Calculated properties

Formula  Symmetry  System  Method  Remark  CBM effective mass [m_e]
NbInBa4O8  C2/m  +3% biaxial strain in the (100) plane  DFT (r2SCAN)  doubtful  1.98